At the SCAN level, PbFI (P4/nmm, tetragonal) shows an electron effective mass of 0.43 m0. At the PW91 level, cobalt disilicide (Cmce, orthorhombic) shows a N(E) within ~0.4 eV of E_F of 0.295 states/eV per atom. According to GGA-PBEsol, Ta2Zr3Al (R32) has a formation energy from the elements of 0.04 eV/atom. At the r²SCAN level, vanadium aluminum carbide MAX phase (P63/mmc, hexagonal) shows a N(E) within ~0.2 eV of E_F of 0.561 states/eV per atom. At the rev-vdW-DF2 level, hexagonal ReB2 (P63/mmc) (remark: doubtful: it includes the strain energy of another functional's geometry) shows a formation energy from the elements of -0.44 eV/atom. According to r2SCAN+SOC, NbMoTe4 (Pmma, orthorhombic) (2 GPa) (remark: doubtful) has a N(E) within ~0.4 eV of E_F of 0.494 states/eV per atom. At the GGA-PBEsol level, cubic SrTiO3 (Pm-3m) (+2% biaxial strain in the (001) plane) (remark: doubtful) shows a directional harmonic mean hole mass ⟨1/m_h*⟩⁻¹ of 1.169 m0. At the SevenNet-0 (machine-learned potential) level, LuAgF4 (R-3m, rhombohedral) shows a bulk modulus K of 71 GPa. According to revTPSS, GeTiO2Se (Pmm2, orthorhombic) has a calculated bandgap of 0.40 eV. At the TPSS level, ScZnInC2 (P-4m2) (remark: doubtful: the gap is so narrow that the bands may be crossed or inverted) shows a calculated bandgap of 0.14 eV. According to GGA-PBEsol, VSi4C5 (Imm2, orthorhombic) has a volume per atom of 10.6 Å^3/atom. At the WC level, NbMo3 (Cmmm) shows a lowest optical-branch frequency at the BZ center (negative for an imaginary mode) of 107.5 cm-1. At the PET-OMat-S (machine-learned potential) level, CoNiAl (P3m1) shows a bulk modulus K of 150 GPa. At the r2SCAN+SOC level, ordered SnS0.5Se0.5 (Pmm2, orthorhombic) (ε_biax = -2% in the (001) plane) shows a volume per atom of 25.8 Å^3/atom. At the GGA-PBE level, tetragonal lead titanate (under uniaxial strain of +1.5% in the [110] direction) shows an average transverse strain of -0.822 %. According to LDA, GaAlN2 (P3m1) (P3m1 order with 38% unlike pairs) (remark: doubtful: it includes the strain energy of another functional's geometry) has a formation energy from the elements of -1.43 eV/atom.